| Compound | Space group | Theory | Remark | E_f [eV/atom] | expt. |
|---|---|---|---|---|---|
| GaAlSc2O6 | R3 | SevenNet-0 (machine-learned potential) | - | -2.98 | - |
| chalcopyrite AlCuS2 | - | SCAN | doubtful: it includes the strain energy of another functional's geometry | -0.99 | - |
| ZrTiGeSi3 | C222 | DFT-PBE | doubtful: it includes the strain energy of another functional's geometry | -0.49 | - |
| PdRbCsBrCl5 | Imm2 | DFT-PBEsol | - | -1.26 | - |
| Zr2La4SiO12 | R-3 | DFT-r2SCAN | - | -3.66 | - |
| Ta5Sb4 | I4/m | r2SCAN+rVV10 | doubtful: it includes the strain energy of another functional's geometry | -0.21 | - |
| Si3Ge2Sn | Cm | rSCAN | doubtful: it includes the strain energy of another functional's geometry | 0.10 | - |
| 2H AlCu3 martensite | - | DFT-PBEsol | doubtful: it includes the strain energy of another functional's geometry | -0.19 | AlCu3 (phase not stated): formation enthalpy = -0.182 eV/atom (298 K) |
| MoTaC2 | Imm2 | DFT-PBEsol | - | -0.24 | - |
| rhombohedral BiI3 | - | DFT-PBEsol | doubtful: it includes the strain energy of another functional's geometry | -0.70 | formation enthalpy = -36 kcal/mol (AsI3 type, 298 K) |
| Ta3WV2C6 | P-6 | DFT-r2SCAN | doubtful: it includes the strain energy of another functional's geometry | -0.06 | - |
| PbMg3Ag4Pt4 | Pmm2 | LAK | doubtful: it includes the strain energy of another functional's geometry | -0.09 | - |
| Ga3In2AlP6 | Cm | PET-MAD-S 1.6 (machine-learned potential) | - | -0.34 | - |
| W2Ti2C3Si | P-3m1 | DFT-PBEsol | - | -0.50 | - |
| NbTi3Si2Ge2 | Pmmm | WC | doubtful: it includes the strain energy of another functional's geometry | -0.50 | - |
| Sn2Zn6La2Ge | Amm2 | vdW-DF2 | - | -0.29 | - |
| HgCd2S3 | P3m1 | DFT-PBEsol | - | -0.49 | - |
| CoNiSi4 | R-3m | DFT-PBEsol | - | -0.54 | - |
| Al3Cu2 | I4/mmm | DFT-PBEsol | - | -0.13 | - |
| W2MoTiGe8 | Pm | DFT-PBEsol | - | -0.18 | - |
| Pd6Si2Ge | P-6 | DFT-PBEsol | - | -0.70 | - |
| Ti2CN | P-3m1 | DFT-PBE | - | -1.13 | - |
| NbLiO3 | C2/c | LAK | doubtful: it includes the strain energy of another functional's geometry | -2.69 | NbLiO3 (hexagonal, R3c): formation enthalpy = -1365.2 kJ/mol, or -2.8299 eV/atom (298 K) |
| GeSi2N4 | Cc | DFT-PBE | doubtful: it includes the strain energy of another functional's geometry | -0.57 | - |